Crystal, Space group, Functional, 46 component of the elastic stiffness tensor in Voigt notation [GPa]
Ca2AgAl6, "C2/m, No. 12", r²SCAN, -1.4